We ran DFT-r2SCAN on the (Mg_Zn–Li_Zn) defect complex in InGaZnO4 (IGZO) (P2/m, No. 10) (Ga and Zn ordered in rows, charge -1, atom: O with 2 Ga at 1.87 Å, 1 Li at 2.03 Å and 1 Mg at 2.15 Å, 2.0 Å from the defect) and found that its Bader charge of O (ground state) is -1.37 e and its change in the Bader charge of O (from the perfect crystal) is -0.07 e.
When a surface O atom (bonded to 2 Hf, and to Hf of the adsorbate; 0.6 Å below the adsorbate-free surface's top heavy atom) beside the adsorbed product of the step O-H* + HfI4 → O-HfI3* + HI on monoclinic HfO2(-111) hydroxylated to 2.3 bridged and 2.3 terminal OH groups/nm² (adsorbed at a surface density of 0.76 × 10¹⁴ per cm²) is calculated with r2SCAN on r2SCAN+rVV10 geometries (remark: the product may have lower forms), the Bader charge of O (ground state) is -1.27 e and the Bader charge of O (with the core hole, counting its charge) is -0.78 e.
We ran DFT-r2SCAN on the (V_Si–F_O) defect complex in low quartz (silica) (charge +1, atom: O with 2 O at 1.42 to 1.49 Å, part of the defect) and found that its Bader charge of O (ground state) is -0.04 e and its change in the Bader charge of O (from the perfect crystal) is 1.58 e.
We ran r2SCAN on r2SCAN+rVV10 geometries on a surface O atom (bonded to 2 Al, and to O of the adsorbate; 3.3 Å below the adsorbate-free surface's top heavy atom) beside adsorbed atomic O on Al2O3 (amorphous, 7.2 surface OH per nm²) (adsorbed at a surface density of 0.90 × 10¹⁴ per cm²) (remark: one small patch, and a learned potential made the glass; the surface is metastable, as it has a lower form; at best metastable, as a reacted form is lower; a bond of the surface opens; less sure, as electrons probably drifted into a level that the hole pulls down) and found that its Bader charge of O (with the core hole, counting its charge) is -0.57 e.
When the (Sn_Zn–Al_Zn) defect complex in ZnO (zinc oxide) (charge +1, atom: O with 1 Al at 1.76 Å, 2 Zn at 2.00 Å and 1 Sn at 2.39 Å, 1.8 Å from the defect) is calculated with DFT-r2SCAN, the Bader charge of O (ground state) is -1.44 e and the change in the Bader charge of O (from the perfect crystal) is -0.17 e.